Simulation summary

formula  case  method  remark  ionization potential (IP) [eV]
PbSb2Te4  sheet  PBE  -  5.15
Bi2Te2Se  sheet, -1% biaxial strain in its plane  PBEsol  -  5.31
ordered PbS0.5Se0.5  sheet, in-plane uniaxial ε = -2%, ⊥ shortest lattice translation  PBE  doubtful  4.32
SnSSe  sheet, +1.2% uniaxial strain along a shortest lattice vector  HSE06@PBE  doubtful  6.89
PbSnI6  sheet, biaxial in-plane strain ε = +2.4%  HSE06+D3(BJ)  -  6.84
GeSc2STe3  sheet  LDA  doubtful  5.23
HfNCl  sheet  revPBE  -  6.72
ZrSnS4  sheet, in the ZrSnSe4 lattice  LDA  -  6.83
ordered InSe0.5S0.5  sheet, biaxial in-plane strain ε = -1.5%  PBEsol  doubtful  6.28
ScSbS3  sheet  r2SCAN  doubtful  5.70
GeS  sheet  PBE  -  5.09
AuBr  sheet  WC  -  5.15
GeBi2S2Te2  sheet, in-plane uniaxial ε = +0.8%, ⊥ shortest lattice translation  PBE  doubtful  5.63
CdPb5O6  sheet, +0.5% uniaxial strain in its plane, at right angles to a shortest lattice vector  PBEsol  doubtful  4.58
ZnGeBr6  sheet  PBEsol  -  6.98
ordered GeS0.5Se0.5  sheet  WC  -  4.55
WSSe  sheet  vdW-DF-C09  -  5.52
InGaS2  sheet, -0.5% biaxial strain in its plane  optB86b-vdW  doubtful  6.75
Sc2Se2Te  sheet, biaxial in-plane strain ε = +2.4%  r2SCAN  -  6.18
BiSbS3  sheet, biaxial in-plane strain ε = +0.8%  HSE06@PBE  doubtful  6.40
ordered In0.5Ga0.5S0.25Se0.75  sheet, biaxial in-plane strain ε = +1.2%  r2SCAN  doubtful  6.32
ordered WS1.5Se0.5  sheet, biaxial in-plane strain ε = -1%  HSE06  doubtful  6.11
Ge2SbAlS5  sheet, biaxial in-plane strain ε = -0.8%  RPBE  doubtful  4.51
AuCl  sheet, biaxial in-plane strain ε = +1%  PBE+D3  -  5.69
ordered Sn0.5Ge0.5S  sheet  HSEsol  doubtful  5.61
ordered SnS0.5Se1.5  sheet  PBE+SOC  doubtful  6.03
ordered BiSbSe0.5S1.5Te  sheet  revPBE  doubtful  5.68
VSe2  sheet  PBE  -  5.55
HfZrTiS6  sheet  LDA  -  6.40
MoSeTe  sheet  HSE06  doubtful  5.13
Sb2Se2Te  sheet, biaxial in-plane strain ε = +0.75%  HSE06+D3(BJ)  doubtful: the step to a band edge, which was taken from another method's bands, may not hold here  5.81
SnSc2Se4  sheet  HSE06  doubtful  5.52